Computed values

Formula; Space group; Case; Theory; Result
KPuVO5; C2/c; -; r2SCAN; "Pu-projected spin moment magnitude from a calculation with spin-orbit coupling 3.28 μB; total spin magnetization with SOC 3.85 μB per formula unit"
Ba2InTiSe5; Cmc2_1; -; r²SCAN+rVV10; "largest on-site spin moment (sphere-integrated) 0.85 μB; mean spin-splitting energy over the uppermost 1 eV of the occupied bands 0.001 eV; mean spin splitting ⟨ΔE_s⟩ of the empty bands (lowest 1 eV) 0.007 eV; altermagnetic stabilisation energy, min E_other − min E_AM -0.1 meV per magnetic atom"
Y3Cu8Zn3; Immm; -; r2SCAN; "bare intraband plasma frequency ħω_p 4.24 eV; lowest bare plasma energy over all polarisations 3.84 eV; lowest plasmon energy ħω_pl 12.83 eV; plasmonic FOM (−Re ε/Im ε) at 633 nm 0.90; solar absorptivity of the opaque material 30 %; luminous transmittance of a 10 nm thick film 31 %"
Ca2Ni4AsP3; P-4m2; -; r2SCAN; "Im ε_inter at ħω = 3 eV 7.3; Im ε_inter at ħω = 5 eV 9.2"
Cr5Rh6Sb; C2/m; -; r2SCAN; density of states at the Fermi energy 0.73 per eV per atom
Cs2TiOF4; Cmcm; -; r²SCAN shifted to the HSE06 gap; "refractive index along the a axis at 589 nm 1.53; refractive index at 589 nm for light polarized along b 1.63; refractive index n_c at 589 nm 1.53"
Rh2IrAl8; Cm; -; r2SCAN; "Rh 4d contribution to N(E_F) in states per eV per Rh atom 0.36; Ir 5d contribution to N(E_F) in states per eV per Ir atom 0.43; Al 3p contribution to N(E_F) in states per eV per Al atom 0.21"
Ni4CBi2; I4/mmm; -; r2SCAN; "plasma frequency 4.79 eV; Fermi velocity v_F (rms) 5.38 ×10⁵ m/s; figure of merit ρ_0λ 11.9 ×10⁻¹⁶ Ω m²; ω_p,min 4.38 eV; largest principal value of ω_p 4.98 eV; ρλ product along the best axis 11.0 ×10⁻¹⁶ Ω m²"
TaRh4In3; P4/mmm; -; r2SCAN; average volume per atom 16.3 Å^3/atom
FeIn(AsO4)2; I-4m2; -; r²SCAN+U; "B/G 2.51; longitudinal wave velocity 6.75 km s⁻¹; v_t 3.44 km s⁻¹; average sound velocity 3.86 km s⁻¹; Debye characteristic temperature 510 K; κ_L,min 1.5 W m-1 K-1"
MoMn4Al; F-43m; -; r2SCAN; net magnetization 0.00 Bohr magnetons per atom
Li4PN3; Cc; -; r2SCAN; "principal EFG component V_zz at the P site 10.5 ×10²¹ V/m²; electric field gradient asymmetry η at the phosphorus nucleus 0.15"
BaSrYWO6; P2; -; r²SCAN+U; "effective hole mass parallel to b 1.8 m0; hole effective mass m_h* at 10° to the [101] axis 5.7 m0; hole effective mass m_h* at 10° to the [10−1] axis 16 m0"
NaSrIrH6; F-43m; -; r2SCAN; average volume per atom 11.5 Å^3/atom
MgMn6Sn6; P6/mmm; -; r2SCAN; bulk modulus B_0 63 GPa
Na2LiRhO4; P2/m; -; r2SCAN; largest on-site spin moment (sphere-integrated) 0.85 μB
C13H12ClN3O4; C2/c; -; r²SCAN+rVV10; "C 2p orbital occupancy per atom 2.7; normalized first moment of the occupied C 2p projected density of states about the VBM -5.44 eV; H 1s orbital occupancy per atom 0.6; normalized first moment of the occupied H 1s projected density of states about the VBM -6.91 eV; O 2p orbital occupancy per atom 4.6; normalized first moment of the occupied O 2p projected density of states about the VBM -4.42 eV"
LaOs2B2; Fddd; -; r2SCAN; average volume per atom 15.4 Å^3/atom
Y2Rh3Zn; P6_3/mmc; -; r2SCAN; "plasma frequency 3.37 eV; Fermi velocity v_F (rms) 3.06 ×10⁵ m/s; figure of merit ρ_0λ 14.3 ×10⁻¹⁶ Ω m²; ω_p,min 3.29 eV; largest principal value of ω_p 3.52 eV; ρλ product along the best axis 13.9 ×10⁻¹⁶ Ω m²"
Fe2HCl6; P-1; -; r²SCAN+U+rVV10; "Fe 3d orbital occupancy per atom 6.0; normalized first moment of the occupied Fe 3d projected density of states about the VBM -4.65 eV; H 1s orbital occupancy per atom 0.4; normalized first moment of the occupied H 1s projected density of states about the VBM -6.41 eV; Cl 3p orbital occupancy per atom 5.5; normalized first moment of the occupied Cl 3p projected density of states about the VBM -2.54 eV"
Na3Ag2SbO6; C2/m; 121Sb nuclear gamma resonance (NGR) spectrum; r2SCAN; "Sb Mössbauer isomer shift with respect to InSb 7.29 mm/s; Sb Mössbauer quadrupole coupling constant e²qQ -3.82 mm/s; principal EFG component V_zz at the Sb site 8.70 ×10²¹ V/m²; electric field gradient asymmetry η at the antimony nucleus 0.19"
Zr4SnC2Te; P-6m2; -; r2SCAN; "C_abs/V of a small sphere in water (400–700 nm) 17 μm²/μm³; C_abs/V of a small sphere in water (700–1350 nm) 6.2 μm²/μm³"
Ca2IrCuAl4; Amm2; -; r2SCAN; "reflectance at 450 nm 47 %; reflectance at 550 nm 48 %; reflectance at 633 nm 55 %; reflectance at 650 nm 56 %"
Ba2In2O5; Pmm2; -; r²SCAN shifted to the HSE06 gap; "theoretical E_onset − E_g 1.24 eV; energy at which direct absorption first reaches 10 per micrometre 3.75 eV; α_dir(589 nm) 0.00 per μm; ideal solar conversion efficiency of a 0.5 micron thick PV cell without phonon-assisted absorption 2.9 %"